r²SCAN gives La2AlSn2 (C2/m) a R(450 nm) of 48 %, a R(550 nm) of 48 %, a R(633 nm) of 50 % and a R(650 nm) of 50 %. r²SCAN predicts that Sr2Ni4BiSb3 (P-4m2) has a maximum ρλ over the transport axes of 41.8 ×10⁻¹⁶ Ω m².